Calculated properties

Calculations on the (110) face of YZrN2 (P4/mmm) (thickness t = 9.4 Å) with PBEsol yield a DOS within ~0.2 eV of EF of 0.175 states/eV per atom.

Calculations on the (11-20) face of FeIr2 (P-3m1) (thickness t = 4.0 Å) with PBEsol yield a magnetic moment of 0.6 Bohr magnetons per atom.

With HSEsol, we obtain for BaAg2GaGe (P4/nmm) (remark: doubtful) a DOS within ~0.2 eV of EF of 0.411 states/eV per atom.

Calculations on Ba on the Sr site (Ba_Sr) in Sr2PdIn2Sn4 (I4/mmm) (substitution level 1/8) with r2SCAN yield a substitution energy of -0.2 eV.